With hybrid DFT (HSE06), we obtain for Ba<sub>3</sub>Si<sub>2</sub>O<sub>7</sub> (space group P2<sub>1</sub>/c) a calculated band gap of 5.7 eV.
Calculations on Na<sub>2</sub>LiNbSi<sub>4</sub>O<sub>12</sub> (space group P2<sub>1</sub>) with DFT (r2SCAN) yield a calculated band gap of 4.8 eV.
Calculations on Bi2O2Se (space group I4/mmm) with r²SCAN+D4 yield a calculated band gap of 0.9 eV.
With DFT (r2SCAN), we obtain for PaMnSi (space group Pnma) a calculated band gap of 0.0 eV.
With hybrid DFT (HSE06), we obtain for Be<sub>4</sub>B<sub>6</sub>O<sub>13</sub> (space group P3) a calculated band gap of 7.8 eV.
With DFT (r2SCAN), we obtain for BeZnSi<sub>2</sub>As<sub>4</sub> (space group Pc) a calculated band gap of 1.2 eV.
With hybrid DFT (HSE06), we obtain for Li<sub>18</sub>Zr<sub>9</sub>AsN<sub>17</sub> (space group P3m1) a calculated band gap of 2.3 eV.
Calculations on Sb<sub>3</sub>SeBr<sub>7</sub> (space group P3m1) with optB86b-vdW yield a calculated band gap of 1.7 eV.
Calculations on Ag<sub>2</sub>HgGeTe<sub>2</sub>Se<sub>2</sub> (space group C2) with hybrid DFT (HSE06) yield a calculated band gap of 0.6 eV.
With hybrid DFT (HSE06), we obtain for ZnSe a calculated band gap of 2.5 eV. Experimentally, it has a band gap of 2.8 eV (cubic).
With r²SCANh, we obtain for W<sub>3</sub>PoTe<sub>12</sub>O<sub>48</sub> (space group P-1) a calculated band gap of 2.7 eV.
With hybrid DFT (HSE06), we obtain for CuZn<sub>2</sub>BS<sub>4</sub> (space group I-42m) a calculated band gap of 3.4 eV.
Calculations on PbTcO<sub>3</sub> (space group R-3c) with hybrid DFT (HSE06) yield a calculated band gap of 2.6 eV.
With DD-RSH-CAM with spin-orbit coupling, we obtain for K5Bi4InSe2S8 (space group R-3m) a calculated band gap of 1.7 eV.
With hybrid DFT (HSE06), we obtain for Bi<sub>4</sub>TeSe<sub>4</sub>S (space group R-3m) a calculated band gap of 0.8 eV.
With DD-RSH-CAM with spin-orbit coupling, we obtain for Ba2CdAs2 (space group Ibam) a calculated band gap of 1.3 eV.